Relaxed structures from a DFT study of Bi on Si's site next to interstitial N in Si (Fd-3m)

They can include metastable forms and reference structures, such as a clean host or a free molecule. Learned potentials proposed many of the starting structures, and made any amorphous part.

A periodic cell (BiNSi255, charge +2), relaxed in DD-r2SCAN (8.5% exact exchange):
257
Lattice="-10.8755 10.8755 10.8755 10.8755 -10.8755 10.8755 10.8755 10.8755 -10.8755" pbc="T T T"
Si 10.865 10.88 -10.858
Si 12.229 9.516 -6.808
Si 9.502 12.243 -6.808
Si 8.133 8.153 -5.462
Si 13.594 8.153 -5.46
Si 10.865 10.879 -5.459
Si 5.431 5.443 -5.431
Si 8.145 13.601 -5.447
Si 5.444 16.288 -5.394
Si 9.519 4.088 -4.074
Si 6.794 6.802 -4.077
Si 12.23 6.789 -4.113
Si 9.485 9.52 -4.124
Si 6.774 12.24 -4.1
Si 4.093 4.111 -4.027
Si 4.065 14.936 -4.049
Si 13.585 5.425 -2.753
Si 10.83 8.136 -2.795
Si 8.127 10.872 -2.76
Si 5.441 2.749 -2.662
Si 10.875 2.723 -2.716
Si 8.151 5.441 -2.718
Si 2.712 5.458 -2.692
Si 5.434 8.16 -2.718
Si 2.717 10.875 -2.718
Si 5.44 13.583 -2.705
Si 2.719 16.282 -2.666
Si 12.167 9.51 -1.471
Si 12.237 4.086 -1.364
Si 17.673 4.068 -1.381
Si 9.512 6.804 -1.371
Si 14.952 6.789 -1.417
Si 6.796 9.521 -1.365
Si 4.075 12.228 -1.353
Si 9.469 12.25 -1.425
Si 4.081 1.368 -1.327
Si 9.539 1.369 -1.329
Si 20.382 1.362 -1.342
Si 1.357 4.088 -1.342
Si 6.805 4.103 -1.327
Si 4.08 6.813 -1.345
Si 1.349 14.93 -1.329
Si 4.076 17.661 -1.327
Si 1.351 20.388 -1.327
Si 13.495 8.107 -0.132
Si 10.801 10.858 -0.109
Si 5.442 0.001 0.02
Si 10.889 -0.002 0.014
Si 16.301 0.002 0.005
Si 2.713 2.729 0.017
Si 8.162 2.726 0.013
Si 13.591 2.721 -0.008
Si 19.016 2.726 0.006
Si 10.869 5.443 -0.01
Si 16.279 5.419 -0.042
Si -0.007 5.453 0.006
Si 5.437 5.456 0.017
Si 2.716 8.169 0.005
Si 8.158 8.16 -0.006
Si 5.44 10.875 0
Si 2.72 13.581 0.014
Si -0.008 16.308 0.013
Si 5.446 16.302 0.016
Si 2.717 19.028 0.02
Si 9.513 9.532 1.348
Si 4.087 -1.369 1.37
Si 9.525 -1.363 1.367
Si 14.945 -1.36 1.36
Si 20.38 -1.36 1.366
Si 1.351 1.367 1.367
Si 6.802 1.365 1.369
Si 12.242 1.362 1.363
Si 17.661 1.361 1.36
Si 4.079 4.089 1.366
Si 9.519 4.087 1.364
Si 14.946 4.075 1.36
Si 1.358 6.808 1.36
Si 6.801 6.813 1.365
Si 12.222 6.805 1.361
Si -1.357 9.523 1.36
Si 4.079 9.525 1.36
Si 1.356 12.228 1.363
Si 6.801 12.234 1.357
Si 4.081 14.945 1.367
Si 1.354 17.667 1.369
Si 2.719 0 2.717
Si 8.158 -0.006 2.718
Si 13.591 -0.001 2.719
Si 19.02 0.002 2.718
Si -0.015 2.734 2.718
Si 5.44 2.727 2.718
Si 10.865 2.708 2.714
Si 16.3 2.716 2.719
Si 2.716 5.45 2.718
Si 8.16 5.448 2.717
Si 13.545 5.402 2.713
Si 0.002 8.169 2.719
Si 5.44 8.171 2.716
Si 10.864 8.165 2.711
Si -2.683 10.925 2.713
Si 2.72 10.879 2.719
Si 8.158 10.875 2.719
Si 0.01 13.605 2.714
Si 5.444 13.588 2.72
Si 2.724 16.311 2.718
Si -0.009 19.03 2.718
Si 14.949 -4.079 4.081
Si 6.804 -1.369 4.07
Si 12.237 -1.363 4.077
Si 17.653 -1.359 4.066
Si 4.078 1.364 4.067
Si 9.515 1.353 4.072
Si 14.94 1.359 4.078
Si 1.351 4.091 4.068
Si 6.8 4.088 4.071
Si 12.204 4.055 4.092
Si 17.652 4.081 4.073
Si -1.362 6.817 4.073
Si 4.077 6.816 4.066
Si 9.513 6.803 4.088
Si 1.359 9.529 4.078
Si 6.798 9.521 4.081
Si 4.081 12.232 4.077
Si -1.337 12.265 4.092
Si -4.085 14.956 4.088
Si 1.366 14.955 4.072
Si -1.37 17.669 4.071
Si 14.787 6.672 4.233
Si -3.953 9.683 4.233
Si 12.143 9.39 4.271
Si 8.167 -2.73 5.422
Si 13.593 -2.72 5.438
Si 5.441 0 5.416
Si 10.88 0.001 5.429
Si 16.297 -0.002 5.428
Si 2.715 2.729 5.416
Si 8.164 2.725 5.42
Si 13.588 2.715 5.445
Si -0.007 5.449 5.429
Si 5.441 5.461 5.413
Si 2.72 8.173 5.428
Si 8.151 8.162 5.445
Si 0.003 10.881 5.445
Si 5.438 10.876 5.438
Si 2.718 13.589 5.429
Si -0.006 16.306 5.42
Si 10.866 5.436 5.45
Si -2.695 8.15 5.481
Si 10.835 10.889 5.53
Si -2.718 13.603 5.45
Si 13.556 8.096 5.611
Si -5.378 10.913 5.611
Si 6.803 -4.085 6.777
Si 12.24 -4.089 6.788
Si 4.074 -1.356 6.765
Si 9.524 -1.365 6.777
Si 14.949 -1.359 6.798
Si 1.347 1.371 6.766
Si 6.805 1.363 6.762
Si 12.229 1.356 6.802
Si -1.372 4.09 6.779
Si 4.073 4.109 6.752
Si 9.506 4.075 6.802
Si -4.087 6.805 6.82
Si 1.354 6.82 6.776
Si 6.792 6.8 6.798
Si -1.342 9.529 6.827
Si 4.078 9.52 6.798
Si 9.483 9.5 6.849
Si 1.363 12.241 6.802
Si 6.808 12.23 6.788
Si 4.083 14.946 6.777
Si 12.182 6.742 6.904
Si -6.79 9.509 6.872
Si -4.024 12.287 6.904
Si 8.156 -5.437 8.145
Si 5.435 -2.716 8.116
Si 10.882 -2.718 8.139
Si 2.711 0.008 8.112
Si 8.169 0.009 8.122
Si -0.01 2.728 8.125
Si 5.458 2.764 8.08
Si 2.722 5.467 8.116
Si 5.437 13.588 8.139
Si 10.863 -8.145 8.186
Si 10.871 2.719 8.159
Si -2.718 5.436 8.162
Si 8.153 5.443 8.158
Si -5.428 8.146 8.208
Si 0.011 8.154 8.171
Si 5.434 8.159 8.158
Si 10.845 8.153 8.214
Si -8.16 10.879 8.205
Si -2.688 10.875 8.209
Si 2.718 10.877 8.158
Si 8.136 10.882 8.184
Si 4.084 1.427 9.405
Si 9.526 -4.079 9.494
Si 6.805 -1.359 9.458
Si 12.232 -1.361 9.511
Si 9.508 1.357 9.511
Si -4.076 4.078 9.522
Si 1.343 4.125 9.45
Si 6.79 4.082 9.504
Si -1.36 6.795 9.522
Si 4.073 6.798 9.51
Si 9.491 6.789 9.548
Si -4.067 9.517 9.549
Si 1.366 9.519 9.523
Si 6.781 9.514 9.53
Si 4.08 12.237 9.511
Si 5.487 0.099 10.743
Si 8.175 -2.685 10.834
Si 2.736 2.793 10.766
Si 10.873 0.003 10.868
Si -2.712 2.711 10.871
Si 8.151 2.725 10.866
Si 0.007 5.43 10.871
Si 5.434 5.436 10.869
Si -2.708 8.148 10.891
Si 2.719 8.153 10.875
Si 8.137 8.157 10.893
Si 3.745 -1.027 11.772
Si 1.43 1.289 11.968
Si 6.845 -4.126 12.106
Si 9.498 -6.779 12.23
Si 6.789 1.372 12.236
Si -1.282 4 12.23
Si 4.061 4.081 12.223
Si 9.507 4.074 12.24
Si -4.044 6.763 12.243
Si 1.36 6.793 12.232
Si 6.781 6.793 12.241
N 2.631 0.088 12.505
Si 8.134 -5.415 13.609
Bi 5.227 -2.509 13.581
Si 0.133 2.586 13.568
Si 5.429 2.73 13.587
Si -2.665 5.384 13.587
Si 2.719 5.436 13.594
Si 8.146 5.434 13.593
Si -5.417 8.135 13.591
Si 0.006 8.15 13.596
Si 5.423 8.154 13.591
Si 2.799 -0.08 14.187
Si -1.327 1.333 14.944
Si 1.385 4.045 14.944
Si -4.059 4.063 14.947
Si -6.788 6.79 14.945
Si -1.344 6.777 14.947
Si 4.204 1.451 15.146
Si -2.695 2.706 16.303
Si -5.427 5.427 16.298
Si 0.012 5.413 16.303
Si 2.705 2.759 16.405
Si 1.357 1.361 17.727
Si -1.353 4.072 17.669

A periodic cell (BiNSi255, charge +1, net moment 1 μB), relaxed in DD-r2SCAN (8.5% exact exchange):
257
Lattice="-10.8755 10.8755 10.8755 10.8755 -10.8755 10.8755 10.8755 10.8755 -10.8755" pbc="T T T"
Si 10.868 10.877 -10.862
Si 12.231 9.514 -6.806
Si 9.506 12.24 -6.808
Si 8.133 8.153 -5.461
Si 13.594 8.153 -5.454
Si 10.865 10.878 -5.456
Si 5.429 5.441 -5.429
Si 8.145 13.598 -5.449
Si 5.44 16.295 -5.407
Si 9.516 4.086 -4.075
Si 6.792 6.801 -4.078
Si 12.232 6.789 -4.105
Si 9.485 9.519 -4.121
Si 6.77 12.238 -4.104
Si 4.068 14.939 -4.056
Si 4.085 4.112 -4.027
Si 10.832 8.139 -2.789
Si 8.121 10.872 -2.764
Si 5.44 2.745 -2.671
Si 10.875 2.725 -2.715
Si 8.151 5.441 -2.717
Si 13.591 5.435 -2.736
Si 2.715 5.461 -2.689
Si 5.434 8.16 -2.717
Si 5.437 13.585 -2.71
Si 2.717 16.28 -2.669
Si 12.163 9.513 -1.46
Si 12.236 4.088 -1.36
Si 17.672 4.059 -1.387
Si 9.512 6.804 -1.369
Si 6.796 9.52 -1.364
Si 4.075 12.23 -1.355
Si 9.457 12.255 -1.433
Si 4.08 1.366 -1.336
Si 9.539 1.369 -1.33
Si 20.383 1.36 -1.345
Si 1.358 4.085 -1.345
Si 6.802 4.1 -1.332
Si 4.078 6.816 -1.342
Si 1.349 14.93 -1.33
Si 4.076 17.663 -1.334
Si 1.352 20.389 -1.336
Si 13.501 8.133 -0.107
Si 10.79 10.873 -0.117
Si 5.44 0.001 0.015
Si 10.888 -0.001 0.014
Si 16.297 0.002 0.008
Si 2.716 2.725 0.013
Si 8.161 2.727 0.012
Si 13.593 2.723 -0.006
Si 19.021 2.722 0.004
Si -0.004 5.447 0.004
Si 10.871 5.448 -0.004
Si 16.298 5.411 -0.042
Si 5.438 5.455 0.016
Si 2.716 8.172 0.008
Si 8.161 8.163 -0.003
Si 5.439 10.877 -0.001
Si 2.719 13.58 0.014
Si -0.009 16.308 0.012
Si 5.443 16.305 0.012
Si 2.716 19.028 0.015
Si 9.519 9.535 1.349
Si 9.522 -1.362 1.365
Si 14.941 -1.361 1.362
Si 20.381 -1.361 1.365
Si 1.365 1.353 1.364
Si 6.801 1.364 1.366
Si 12.241 1.363 1.363
Si 17.662 1.361 1.359
Si -1.351 4.069 1.357
Si 4.079 4.087 1.365
Si 9.518 4.088 1.364
Si 14.95 4.08 1.359
Si 1.357 6.806 1.359
Si 6.802 6.811 1.364
Si 12.223 6.812 1.365
Si 4.078 9.528 1.362
Si 1.355 12.228 1.363
Si 6.8 12.235 1.356
Si 4.08 14.946 1.365
Si 1.354 17.668 1.366
Si 2.726 -0.009 2.718
Si 8.157 -0.005 2.718
Si 13.587 -0.001 2.721
Si 19.02 0.001 2.717
Si 0.005 2.713 2.716
Si 5.44 2.726 2.718
Si 10.865 2.711 2.715
Si 16.301 2.717 2.717
Si -2.703 5.42 2.728
Si 2.717 5.448 2.717
Si 8.161 5.449 2.721
Si 13.552 5.41 2.714
Si 0.001 8.168 2.717
Si 5.44 8.17 2.714
Si 10.874 8.177 2.723
Si -2.692 10.917 2.714
Si 2.719 10.882 2.721
Si 8.159 10.877 2.718
Si 0.007 13.604 2.715
Si 5.443 13.59 2.721
Si 2.723 16.312 2.718
Si -0.008 19.029 2.718
Si 6.801 -1.368 4.072
Si 12.233 -1.363 4.08
Si 17.653 -1.36 4.065
Si 4.079 1.363 4.07
Si 9.514 1.354 4.073
Si 14.938 1.361 4.076
Si 1.353 4.088 4.068
Si 6.8 4.087 4.073
Si 12.206 4.061 4.087
Si 17.657 4.079 4.071
Si -1.362 6.812 4.071
Si 4.077 6.816 4.065
Si 9.516 6.809 4.086
Si 1.357 9.53 4.076
Si 6.799 9.519 4.078
Si 4.08 12.236 4.08
Si -1.343 12.262 4.087
Si 1.364 14.955 4.073
Si -1.37 17.668 4.073
Si 14.804 6.696 4.215
Si -3.978 9.665 4.215
Si 12.153 9.419 4.267
Si 8.163 -2.729 5.427
Si 13.595 -2.721 5.435
Si 5.44 -0.001 5.422
Si 10.874 0 5.434
Si 16.294 -0.002 5.425
Si 2.715 2.728 5.419
Si 8.162 2.722 5.424
Si 13.586 2.717 5.443
Si -0.005 5.449 5.427
Si 10.867 5.439 5.45
Si 5.44 5.46 5.415
Si 2.719 8.175 5.425
Si 8.152 8.164 5.446
Si 0 10.882 5.443
Si 5.439 10.874 5.435
Si -2.722 13.601 5.45
Si 2.718 13.594 5.434
Si -0.005 16.307 5.424
Si -2.702 8.153 5.469
Si 10.83 10.882 5.518
Si 13.547 8.103 5.59
Si -5.386 10.922 5.59
Si 6.801 -4.083 6.784
Si 12.243 -4.09 6.784
Si 4.073 -1.355 6.774
Si 9.518 -1.364 6.786
Si 14.948 -1.36 6.797
Si 1.347 1.37 6.77
Si 6.804 1.361 6.771
Si 12.227 1.357 6.801
Si -1.373 4.091 6.776
Si 4.074 4.108 6.755
Si 9.507 4.077 6.801
Si -4.088 6.805 6.813
Si 1.355 6.823 6.772
Si 6.792 6.801 6.798
Si -1.346 9.526 6.82
Si 4.078 9.52 6.797
Si 9.481 9.508 6.849
Si 1.36 12.241 6.801
Si 6.808 12.225 6.784
Si 4.082 14.951 6.786
Si 12.192 6.744 6.897
Si -6.794 9.512 6.855
Si -4.026 12.277 6.897
Si 8.157 -5.44 8.146
Si 5.433 -2.716 8.127
Si 10.888 -2.721 8.134
Si 2.709 0.009 8.12
Si 8.158 0.002 8.139
Si -0.014 2.731 8.123
Si 5.454 2.761 8.087
Si 2.721 5.473 8.112
Si 5.439 13.581 8.134
Si 10.867 -8.149 8.18
Si 13.591 0 8.157
Si 10.868 2.718 8.161
Si -2.721 5.439 8.157
Si 8.152 5.443 8.158
Si -5.433 8.151 8.195
Si 0.008 8.156 8.166
Si 5.433 8.159 8.159
Si 10.848 8.153 8.204
Si -8.162 10.879 8.193
Si -2.687 10.876 8.206
Si 2.717 10.878 8.157
Si 8.133 10.878 8.187
Si 4.08 1.43 9.416
Si 1.339 4.136 9.443
Si 4.081 -4.074 9.485
Si 9.534 -4.079 9.488
Si 6.792 -1.363 9.485
Si 12.231 -1.361 9.511
Si 9.505 1.357 9.515
Si -4.08 4.081 9.519
Si 6.789 4.081 9.507
Si -1.363 6.798 9.519
Si 4.073 6.797 9.512
Si 9.494 6.791 9.543
Si -4.07 9.517 9.542
Si 1.363 9.518 9.52
Si 6.778 9.515 9.534
Si 4.079 12.238 9.511
Si 8.183 -2.705 10.834
Si 5.46 0.092 10.768
Si 2.72 2.804 10.759
Si 10.87 0 10.87
Si -2.717 2.717 10.869
Si 8.146 2.722 10.872
Si 0.001 5.435 10.869
Si 5.43 5.432 10.873
Si -2.712 8.151 10.887
Si 2.716 8.154 10.875
Si 8.138 8.155 10.891
Si 3.708 -0.991 11.841
Si 1.392 1.326 11.964
Si 6.905 -4.187 12.105
Si 9.513 -1.356 12.234
Si 6.781 1.371 12.24
Si -1.294 4.011 12.231
Si 4.058 4.075 12.224
Si 9.505 4.075 12.24
Si -4.049 6.766 12.242
Si 1.358 6.793 12.232
Si 6.782 6.791 12.24
Si -6.785 9.503 12.242
N 2.573 0.145 12.493
Bi 5.268 -2.549 13.505
Si 0.115 2.603 13.56
Si 5.416 2.719 13.599
Si -2.673 5.391 13.587
Si 2.716 5.434 13.593
Si 8.144 5.432 13.597
Si -5.418 8.136 13.591
Si 0.003 8.15 13.596
Si 5.423 8.153 13.589
Si 2.912 -0.194 14.149
Si -1.33 1.339 14.942
Si 1.379 4.047 14.943
Si -4.062 4.066 14.95
Si -6.789 6.792 14.948
Si -1.348 6.78 14.95
Si 6.784 4.077 14.961
Si 4.074 6.794 14.953
Si 4.174 1.44 15.142
Si -2.696 2.707 16.301
Si -5.429 5.43 16.302
Si 0.01 5.414 16.301
Si 2.711 2.763 16.394
Si 1.355 1.363 17.713
Si -1.354 4.072 17.67

A periodic cell (BiNSi255), relaxed in DD-r2SCAN (8.5% exact exchange):
257
Lattice="-10.8755 10.8755 10.8755 10.8755 -10.8755 10.8755 10.8755 10.8755 -10.8755" pbc="T T T"
Si 12.232 9.502 -6.811
Si 9.51 12.229 -6.8
Si 13.59 8.131 -5.461
Si 10.871 10.858 -5.457
Si 5.475 5.433 -5.376
Si 8.159 8.15 -5.432
Si 5.442 10.872 -5.435
Si 8.153 13.596 -5.442
Si 4.081 4.075 -4.052
Si 12.233 6.792 -4.081
Si 9.518 9.513 -4.079
Si 6.802 12.234 -4.078
Si 4.085 14.955 -4.075
Si 6.825 6.801 -4.039
Si 4.098 9.56 -4.012
Si 5.44 2.715 -2.702
Si 2.718 5.437 -2.7
Si 8.175 5.438 -2.695
Si 13.593 5.434 -2.719
Si 5.451 8.162 -2.694
Si 10.877 8.153 -2.718
Si 2.718 10.906 -2.685
Si 8.159 10.873 -2.717
Si 5.446 13.596 -2.715
Si 2.721 16.313 -2.719
Si 4.074 1.356 -1.35
Si 6.8 4.082 -1.35
Si 12.232 4.076 -1.364
Si 14.946 6.795 -1.355
Si 1.361 14.96 -1.355
Si 20.386 1.348 -1.345
Si 1.354 4.076 -1.349
Si 17.652 4.07 -1.339
Si 4.08 6.802 -1.349
Si 9.531 6.798 -1.345
Si 1.362 9.523 -1.346
Si 6.808 9.52 -1.345
Si 4.085 12.254 -1.339
Si 1.358 20.376 -1.345
Si 5.434 -0.001 0.002
Si 10.861 0.033 -0.035
Si 2.713 2.719 0.006
Si 8.157 2.722 0.002
Si 13.591 2.713 -0.003
Si 19.027 2.712 0.008
Si -0.005 5.437 0.007
Si 5.437 5.442 0.006
Si 10.888 5.437 0.007
Si 16.302 5.438 0.009
Si 2.719 8.16 0.007
Si 8.166 8.159 0.007
Si 0 10.877 0.006
Si 5.443 10.88 0.008
Si 2.717 13.604 0.009
Si 2.718 19.018 0.007
Si -0.003 21.74 0.007
Si 9.308 -1.152 1.242
Si 1.354 1.355 1.361
Si 6.741 1.415 1.358
Si 12.231 1.354 1.356
Si 17.669 1.35 1.363
Si -1.364 4.076 1.363
Si 4.048 4.107 1.359
Si 9.52 4.079 1.357
Si 14.95 4.074 1.359
Si 1.342 6.814 1.362
Si 6.8 6.801 1.361
Si 12.245 6.798 1.363
Si 4.08 9.52 1.363
Si 9.523 9.522 1.359
Si 1.358 12.238 1.363
Si 6.805 12.237 1.363
Si 4.081 14.957 1.359
Si 1.358 17.661 1.363
Si 2.716 -0.006 2.714
Si 13.62 0.02 2.719
Si 19.026 -0.01 2.722
Si 8.069 0.087 2.735
Si -0.005 2.715 2.719
Si 10.883 2.722 2.714
Si 16.322 2.727 2.716
Si 5.397 2.759 2.716
Si -2.718 5.442 2.72
Si 8.162 5.44 2.714
Si 13.607 5.44 2.719
Si 2.697 5.459 2.72
Si -0.017 8.172 2.719
Si 5.441 8.16 2.719
Si 10.883 8.161 2.711
Si 2.713 10.874 2.72
Si 8.165 10.88 2.722
Si -0.005 13.593 2.721
Si 5.429 13.584 2.716
Si 2.716 16.299 2.719
Si -0.005 19.024 2.711
Si 6.785 -1.363 4.071
Si 17.669 -1.377 4.078
Si 4.073 1.359 4.068
Si 9.518 1.371 4.071
Si 14.974 1.373 4.08
Si -4.075 4.083 4.076
Si 1.353 4.079 4.074
Si 6.797 4.083 4.068
Si 12.253 4.077 4.068
Si -1.363 6.804 4.078
Si 4.076 6.803 4.074
Si 9.529 6.799 4.065
Si 1.352 9.518 4.078
Si 6.801 9.521 4.076
Si -1.371 12.239 4.078
Si 4.072 12.231 4.076
Si 1.357 14.945 4.084
Si 6.782 14.932 4.08
Si -1.363 17.671 4.073
Si 4.079 17.654 4.068
Si 9.423 -4.162 4.175
Si 15.01 -4.005 4.243
Si 12.318 -1.268 4.175
Si 5.431 -0.008 5.425
Si 2.715 2.714 5.425
Si 8.163 2.725 5.425
Si 13.602 2.721 5.44
Si -5.428 5.439 5.444
Si -0.004 5.44 5.434
Si 5.442 5.44 5.425
Si 10.9 5.441 5.415
Si -2.722 8.163 5.438
Si 2.716 8.159 5.434
Si 8.173 8.16 5.418
Si -0.007 10.877 5.438
Si 5.435 10.878 5.434
Si -2.739 13.603 5.425
Si 2.716 13.584 5.444
Si 8.159 13.589 5.441
Si -0.003 16.316 5.43
Si 5.435 16.304 5.44
Si 10.822 -5.456 5.542
Si 8.128 -2.712 5.463
Si 13.611 -2.666 5.542
Si 10.868 0.027 5.463
Si 6.777 -4.083 6.815
Si 12.226 -4.071 6.834
Si 4.076 -1.395 6.761
Si 9.519 -1.363 6.803
Si 1.358 1.335 6.764
Si 6.809 1.346 6.768
Si 12.238 1.379 6.815
Si -1.365 4.081 6.789
Si 4.086 4.069 6.776
Si 9.55 4.079 6.761
Si -4.07 6.8 6.805
Si 1.365 6.79 6.791
Si 6.821 6.798 6.764
Si 12.239 6.798 6.795
Si -1.36 9.515 6.8
Si 4.075 9.521 6.789
Si 9.518 9.513 6.797
Si -4.085 12.241 6.793
Si 1.356 12.225 6.805
Si 6.797 12.229 6.798
Si 4.076 14.946 6.801
Si -1.371 14.966 6.78
Si 9.471 -6.818 6.863
Si 2.713 -0.052 8.097
Si -0.009 2.687 8.108
Si 5.455 2.7 8.117
Si 2.731 5.425 8.138
Si 8.208 5.443 8.097
Si -5.458 8.162 8.131
Si 5.468 8.164 8.108
Si -2.724 10.879 8.148
Si -0.006 13.614 8.131
Si 10.869 -8.171 8.181
Si 8.125 -5.438 8.191
Si 5.424 -2.722 8.162
Si 10.868 -2.713 8.181
Si 8.157 -0.002 8.152
Si 10.878 2.732 8.162
Si -2.701 5.445 8.175
Si 0.007 8.149 8.152
Si 10.878 8.154 8.157
Si -8.158 10.856 8.181
Si 2.71 10.857 8.175
Si 8.158 10.872 8.158
Si 5.434 13.585 8.161
Si 4.108 1.269 9.417
Si 1.368 4.011 9.449
Si 6.887 4.048 9.417
Si 4.145 6.787 9.449
Si 9.508 -4.082 9.53
Si 1.361 -1.361 9.512
Si 6.803 -1.369 9.512
Si -1.355 1.359 9.511
Si 9.525 1.352 9.512
Si -4.067 4.08 9.521
Si -6.796 6.799 9.511
Si -1.323 6.799 9.54
Si 9.517 6.795 9.512
Si -4.107 9.517 9.484
Si 1.356 9.479 9.54
Si 6.797 9.51 9.511
Si 4.075 12.222 9.521
Si -1.361 12.262 9.484
Si 2.744 2.593 10.735
Si 5.562 5.411 10.735
Si 0.038 5.365 10.843
Si 2.791 8.117 10.843
Si -2.753 8.17 10.84
Si 2.718 -2.718 10.875
Si 8.154 -2.72 10.882
Si 0.007 0.007 10.875
Si 5.444 -0.012 10.863
Si -2.706 2.72 10.88
Si 8.167 2.711 10.863
Si -5.433 5.44 10.872
Si 10.873 5.437 10.875
Si 8.149 8.149 10.875
Si 5.436 10.862 10.88
Si 4.161 3.995 11.921
Si 1.807 6.348 12.022
Si 6.793 -4.078 12.239
Si 4.082 -1.36 12.231
Si 9.498 -1.343 12.237
Si 1.386 1.364 12.221
Si 6.768 1.387 12.225
Si -1.34 4.074 12.245
Si 9.515 4.074 12.231
Si -4.074 6.8 12.232
Si 6.791 6.769 12.221
Si -6.8 9.511 12.233
Si 4.082 9.496 12.245
Si 9.509 9.508 12.234
N 3.014 5.142 12.459
Bi 0.049 8.106 13.381
Si 5.438 -2.715 13.597
Si 2.722 0 13.59
Si 8.134 0.022 13.587
Si 0.028 2.724 13.6
Si 5.38 2.775 13.556
Si -2.74 5.411 13.595
Si 8.156 5.434 13.59
Si -5.442 8.148 13.59
Si 5.431 8.127 13.6
Si 2.526 5.63 14.05
Si 1.36 -1.357 14.949
Si 4.065 1.382 14.939
Si 6.774 4.091 14.939
Si 4.086 -4.077 14.959
Si 6.792 -1.349 14.954
Si -1.343 1.362 14.954
Si 1.285 4.021 15.118
Si 2.715 -2.717 16.306
Si 0.005 -0.003 16.319
Si 5.428 0.018 16.3
Si 2.722 2.68 16.375
Si 4.065 -1.349 17.655
Si 1.355 1.33 17.712
